DFT results

1. MnPt6In (space group P4/mmm): r2SCAN m(Mn) 4.06 μ_B
2. PbInPuCl6 (space group P-31c): r²SCAN+rVV10 m(Pu) 4.71 μ_B
3. BaCa3Pd (space group Pm-3m): r2SCAN m(Ba) 0.16 μ_B, m(Pd) 0.08 μ_B
4. NaCa3PtO6 (space group R-3c): r2SCAN m(Pt) 0.31 μ_B, m(O) 0.09 μ_B
5. EuIn4 (space group C2/m): r2SCAN m(Eu) 6.93 μ_B
6. WMnRh2 (space group P4/mmm): r2SCAN m(W) -0.69 μ_B, m(Mn) 3.36 μ_B, m(Rh) 0.06 μ_B
7. Mn6VO12 (space group R-3): r²SCAN+U m(Mn) 3.32 μ_B, m(V) 0.36 μ_B
8. Rh3Cu5 (space group R-3m): r2SCAN m(Rh) 0.30 μ_B